Calculated properties

Within PBEsol, the (100) surface of LuHOSe (space group P21/m) (10.1 Å film) is found to have a surface energy σ of 0.52 J/m².
Within HSE06, a (10-10)-oriented ZrPd2Sb surface (space group P63/mmc, #194) (t_film = 7.7 Å) is found to have a vacuum work function of 3.81 eV.
A Cu substitutional on As (CuAs) in cadmium diarsenide (CdAs2) (space group I4122, #98) (1-in-16 replacement) was studied in mBEEF (remark: doubtful: it includes the strain energy of another functional's geometry), where its substitution energy E_sub equals 1.67 eV.
TaV5W4 (space group P4/mmm, #123) was studied in EV93, where its density of states N(E) averaged over approximately E_F ± 0.2 eV equals 1.026 states/eV per atom.
Within HSE06, a neutral Zr vacancy in ZrIr2Cu (space group P4/mmm) (32-atom cell, from the pure elements) (remark: doubtful: it includes the strain energy of another functional's geometry) is found to have an E_form of 6.11 eV.
a (11-20)-oriented RuIr surface (space group P-6m2, #187) (t_film = 6.8 Å) was studied in r2SCAN+SOC, where its vacuum work function equals 4.65 eV.
The (100) surface of NpAsS (space group P4/nmm) (5.7 Å film) was studied in PBEsol, where its density of states N(E) averaged over approximately E_F ± 0.2 eV equals 2.135 states/eV per atom, its spin polarization ratio near the Fermi energy equals 95.63 % and its largest local magnetic moment (spin contribution) equals 3.213 μB.
Within WC, a (11-20)-oriented CaYCu2Ge2 surface (space group P-3m1, #164) (t_film = 4.2 Å) (remark: doubtful: it includes the strain energy of another functional's geometry) is found to have a surface energy σ of 1.41 J/m².
A Se substitutional on Cl (SeCl) (site 3 of 3) in Zn2Cl3Br (space group Pmm2, #25) (1-in-12 replacement) was studied in r2SCANh, where its calculated energy of the lowest unoccupied state relative to the highest occupied state equals 2.131 eV, its net spin magnetization integrated over the cell equals 1 μB and its largest local magnetic moment (spin contribution) equals 0.579 μB.
a (101)-oriented Hg2SiTe4 surface (space group I-42m, #121) (t_film = 11.1 Å) was studied in HSE06, where its calculated direct gap E_g,dir equals 1.943 eV.
A two-dimensional crystal of TaWSe4 (space group Pmma, #51) (layer count 1) was studied in r2SCAN, where its density of states N(E) averaged over approximately E_F ± 0.2 eV equals 0.453 states/eV per atom.
The (11-20) surface of LaAuZnAs2 (space group P3m1) (8.6 Å film) was studied in rev-vdW-DF2 (remark: doubtful: it includes the strain energy of another functional's geometry), where its surface energy σ equals 0.79 J/m².
A neutral K vacancy (next to 4 Bi, 1 K, 3 Na and 3 Rb) in RbK3Na2Bi2 (space group P3m1) (32-atom cell) was studied in PBEsol, where its calculated energy of the lowest unoccupied state relative to the highest occupied state equals 0.000 eV.
YTaCo4B4 (space group P4/mmm, #123) was studied in rev-vdW-DF2, where its density of states N(E) averaged over approximately E_F ± 0.4 eV equals 0.526 states/eV per atom.
Within v2-sregTM, a neutral Al vacancy (VAl) (next to 11 Al and 1 Ni) in NiAl8 (space group I4/mmm, #139) (periodic cell with 27 atoms) is found to have a density of states N(E) averaged over approximately E_F ± 0.4 eV of 0.452 states/eV per atom.
Within PBEsol, a neutral Zr vacancy (VZr) in Zr3TiIn3Se8 (space group R-3m, #166) (periodic cell with 30 atoms) is found to have a density of states N(E) averaged over approximately E_F ± 0.4 eV of 0.347 states/eV per atom.
A Ba substitutional on Sr (BaSr) in SrLaSi4 (space group I-4m2, #119) (1-in-9 replacement) was studied in PBEsol, where its substitution energy E_sub equals 0.19 eV.
Al5P4Sb (space group Imm2) was studied in r2SCAN, where its CBM effective mass equals 0.33 m0.
A two-dimensional crystal of Ca2SCl2 (space group R-3m, #166) (2-layer stack) was studied in r2SCAN+D4, where its calculated E_g equals 4.20 eV.
Within r2SCAN, a (10-10)-oriented In3P2As surface (space group P63mc, #186) (t_film = 3.6 Å) is found to have an average nearest-neighbor distance of 2.510 Å, a slab thickness d between the centres of the outermost atoms of 2.360 Å and a minimum distance between any two atoms of 2.489 Å.
Within HLE17, a Sb substitutional on S (SbS) in Mg6SSe5 (space group C2/m, #12) (1-in-4 replacement) is found to have a net spin magnetization integrated over the cell of 1.018 μB and a largest local magnetic moment (spin contribution) of 0.293 μB.
A neutral Hg vacancy (VHg) (site 1 of 3) in CdHgSTe (space group P3m1, #156) (periodic cell with 36 atoms) was studied in OFR2 (remark: doubtful: the moment doesn't fit the electron count, so bands are partly filled on this k-mesh), where its net spin magnetization integrated over the cell equals 0.552 μB and its largest local magnetic moment (spin contribution) equals 0.044 μB.
Within PBEsol, a (110)-oriented Nb5Cr4Al surface (space group P4/mmm, #123) (t_film = 8.8 Å) is found to have a surface energy σ of 2.57 J/m².
Within MS-PBEl, a (100)-oriented CaMgGe surface (space group Pnma, #62) (t_film = 18.5 Å) is found to have an IP of 2.01 eV.
Within LDA, a (001)-oriented SrMgAu surface (space group Pnma, #62) (t_film = 17.8 Å) is found to have a vacuum work function of 1.80 eV.
a (001)-oriented IrPTe surface (space group P21/c, #14) (t_film = 12.1 Å) was studied in optPBE-vdW, where its calculated E_g equals 0.18 eV.
Within HSE06, a (100)-oriented SrAg4Ge2 surface (space group Cmmm, #65) (t_film = 11.0 Å) (remark: doubtful) is found to have a density of states N(E) averaged over approximately E_F ± 0.2 eV of 0.303 states/eV per atom.
Within r2SCAN, a (10-10)-oriented Ca3ZnAl3Sn2 surface (space group P-62m, #189) (t_film = 12.6 Å) is found to have a vacuum work function of 3.08 eV.
A Nb substitutional on Ta (NbTa) (next to 5 Ta and 3 W) in Ta4W3 (space group R-3m, #166) (1-in-16 replacement) was studied in r2SCAN, where its a-axis lattice constant equals 4.570 Å, its c-axis length equals 19.64 Å, its average distance from the dopant site to its 8 nearest neighbors equals 2.791 Å and its relative change in volume per atom equals -0.006 %.
Within r2SCAN, Hf3Ni4As4 (space group P1, #1) is found to have an a-axis lattice constant of 3.789 Å, a unit cell dimension b of 6.382 Å and a c-axis length of 7.183 Å.
Within PBEsol, CdSnGe2O6 (space group C2/c, #15) is found to have a calculated direct gap E_g,dir of 1.346 eV.
Within HSE06, SrLiBiTe3 (space group P21/m, #11) is found to have a D_calc of 5.774 g/cm³, an average nearest-neighbor distance of 2.978 Å, an a-axis lattice constant of 9.306 Å, a unit cell dimension b of 4.477 Å, a c-axis length of 9.745 Å and a β angle of the conventional unit cell of 103.5 deg.